Calculated properties

monoclinic Sc-Ga compound Sc5Ga4 [C2/m] | PBEsol | lowest optical phonon at the zone centre (negative if imaginary): 81.26 cm⁻¹